[RPBE] (110)-oriented Ta3Al2C surface (P4_132): energy of oxygen adsorption with the revised Perdew–Burke–Ernzerhof (RPBE) functional = -2.267 eV